Simulation summary

ScGa3Al3N7 [No. 8], zinc substitutional on aluminum (Zn(Al)) (site 2 of 3), 1 out of 9 by r²SCAN => substitution energy 4.60 eV
Ta4CuGa [No. 124], niobium substitutional on tantalum (Nb(Ta)), 1 out of 16 by SevenNet-0 (machine-learned potential) => substitution energy -0.04 eV
Mg3V2O8 [Cmce], Ge substituting for V, 1 in 4 by r2SCAN+D3(BJ) => substitution energy 4.98 eV
wurtzite-derived ZnSiN2, nickel substitutional on zinc (Ni(Zn)), 1 out of 8 by r2SCAN+rVV10 => substitution energy 1.52 eV
ordered In0.875Ga0.125Se0.75S0.25 [No. 6], chlorine substitutional on sulfur (Cl(S)) (site 2 of 2), 1 out of 4 by PET-OMat-S+D3(BJ) (machine-learned potential) => substitution energy -0.06 eV
CoPtPdCu [P4mm], Ni substituting for Co, 1 in 8 by r2SCAN+rVV10 (remark: doubtful: it includes the strain energy of another functional's geometry) => substitution energy -0.03 eV
ε-InSe, bismuth substitutional on selenium (Bi(Se)) (site 1 of 2), 1 out of 16 by r2SCAN+D4 (remark: doubtful: it includes the strain energy of another functional's geometry) => substitution energy 2.26 eV
Si4CGe3 [No. 115], tin substitutional on germanium (Sn(Ge)) (site 1 of 2), 1 out of 12 by MACE-MPA-0 (machine-learned potential) => substitution energy 0.52 eV
PdNb2S6 [C2/m], Cl substituting for S (site 1 of 3), 1 in 18 by LDA (remark: doubtful: it includes the strain energy of another functional's geometry) => substitution energy -0.34 eV
Ca4IrO6 [No. 167], carbon substitutional on oxygen (C(O)), 1 out of 24 by MACE-MPA-0+D3(BJ) (machine-learned potential) => substitution energy 5.69 eV
CsLi2Br3 [No. 115], tellurium substitutional on bromine (Te(Br)) (4-fold site), 1 out of 24 by PBEsol => substitution energy 3.38 eV
Na2CdSnS4 [No. 82], lithium substitutional on sodium (Li(Na)) (site 2 of 2), 1 out of 8 by SevenNet-0 (machine-learned potential) => substitution energy -0.01 eV
w-BN [No. 186], chlorine substitutional on nitrogen (Cl(N)), 1 out of 36 by r2SCAN+D4 => substitution energy 13.65 eV
LiSbS [No. 11], bismuth substitutional on sulfur (Bi(S)), 1 out of 8 by PBEsol => substitution energy 2.94 eV
SrMg4Ge3 [P4/mmm], K substituting for Sr, 1 in 4 by optB88-vdW (remark: doubtful: it includes the strain energy of another functional's geometry) => substitution energy 0.90 eV
3R-LaCuO2, vanadium substitutional on copper, 1 out of 8 by HSE06 => substitution energy -0.63 eV
HfCu2Si2 [No. 139], zinc substitutional on silicon (Zn(Si)), 1 out of 10 by AM05 (remark: doubtful: it includes the strain energy of another functional's geometry) => substitution energy 0.06 eV
LaCu2Al3 [P6/mmm], Ag substituting for Cu, 1 in 18 by SevenNet-0 (machine-learned potential) => substitution energy 0.23 eV
bixbyite Y2O3, lead substitutional on yttrium (Pb(Y)) (site 1 of 2), 1 out of 16 by PBEsol => substitution energy 7.32 eV
NbCoB2 [Pnma], Zn substituting for Co, 1 in 8 by r²SCAN => substitution energy 1.26 eV
Ag2La4HgSn [No. 47], antimony substitutional on tin (Sb(Sn)), 1 out of 4 by HSE06 => substitution energy -0.69 eV
ordered Mg0.75Zn0.25Cu2 [No. 8], platinum substitutional on copper (Pt(Cu)) (site 3 of 4), 1 out of 24 by PBEsol => substitution energy -1.05 eV
Zr2Ru12Si7 [No. 174], hafnium substitutional on zirconium (Hf(Zr)) (18-fold site), 1 out of 4 by HSE06 => substitution energy 0.25 eV
InBi [No. 129], manganese substitutional on indium (Mn(In)), 1 out of 16 by PBEsol (remark: doubtful: it relaxed to a cell whose proportions differ from the given one's by over 8%) => substitution energy 1.60 eV
Ta2Si [No. 140], titanium substitutional on silicon (Ti(Si)), 1 out of 8 by HSE06 => substitution energy 3.24 eV
La2Rh3Ge [No. 194], antimony substitutional on germanium (Sb(Ge)), 1 out of 6 by optB86b-vdW (remark: doubtful: it includes the strain energy of another functional's geometry) => substitution energy 0.00 eV
Hf2Ge [I4/mcm], Ti substituting for Hf, 1 in 16 by r²SCAN => substitution energy 0.30 eV
ordered Sn0.1875Ge0.0625Si0.75 [No. 8], indium substitutional on tin (In(Sn)) (next to 3 Si and 1 Sn), 1 out of 9 by PBEsol => substitution energy 0.31 eV
SnGe4 [Cm], Al substituting for Sn (site 1 of 2), 1 in 6 by PBEsol => substitution energy 0.08 eV
YRhAl4Ge2 [No. 166], cobalt substitutional on rhodium (Co(Rh)), 1 out of 4 by r2SCAN+rVV10 => substitution energy 1.47 eV
Mg2VI6 [No. 2], chlorine substitutional on iodine (Cl(I)) (next to 3 Mg), 1 out of 24 by rVV10 => substitution energy -0.85 eV
VPt3 [No. 221], hafnium substitutional on platinum (Hf(Pt)), 1 out of 24 by PBEsol => substitution energy -0.82 eV